At the r2SCAN level, a suspended (100)-oriented film, 1.75 nm in thickness, of CoSi [P213] (32 atomic layers, Co/Si termination on both surfaces, each cut 0.87 Å above the next Co/Si layer, ordered N adlayer on the top surface at 5.2 atoms/nm², T = 300 K, transport along the lower-conductance in-plane <100> direction) (remark: not checked against measurements; magnetic here, unlike the bulk, perhaps spuriously; functionals differ widely on its moments) shows a conductance per unit width in the ballistic limit (Fermi energy shifted by -0.2 eV) of 3.75 G₀/nm, a conductance per unit width in the ballistic limit (Fermi energy shifted by -0.1 eV) of 2.95 G₀/nm, a conductance per unit width in the ballistic limit (Fermi energy shifted by +0.1 eV) of 3.17 G₀/nm and a conductance per unit width in the ballistic limit (Fermi energy shifted by +0.2 eV) of 3.46 G₀/nm.
At the PBEsol + non-self-consistent spin-orbit coupling on rescaled r2SCAN geometries level, a free-standing 1.17 nm thick (10-10) film of Pd2Al3 [P-3m1] (10 atomic layers, both faces Al-terminated, 300 K, current along [0001]) (remark: not checked against measurements) shows a conductance per unit width in the ballistic limit (Fermi energy shifted by -0.2 eV) of 4.73 G₀/nm, a conductance per unit width in the ballistic limit (Fermi energy shifted by -0.1 eV) of 4.70 G₀/nm, a conductance per unit width in the ballistic limit (Fermi energy shifted by +0.1 eV) of 5.36 G₀/nm and a conductance per unit width in the ballistic limit (Fermi energy shifted by +0.2 eV) of 5.81 G₀/nm.
According to r2SCAN, a suspended (112)-oriented film, 1.41 nm in thickness, of HfAl3 [I4/mmm] (D0_22, 6 atomic layers thick, T = 300 K, transport along [11-1]) (remark: not checked against measurements) has a conductance per unit width in the ballistic limit (Fermi energy shifted by -0.2 eV) of 6.78 G₀/nm, a conductance per unit width in the ballistic limit (Fermi energy shifted by -0.1 eV) of 6.32 G₀/nm, a conductance per unit width in the ballistic limit (Fermi energy shifted by +0.1 eV) of 7.03 G₀/nm and a conductance per unit width in the ballistic limit (Fermi energy shifted by +0.2 eV) of 6.45 G₀/nm.